Simulation summary

Within r²SCAN, GaInZnSe2S2 in C2 is found to have an energy offset between the first and second valence bands of 0.04 eV.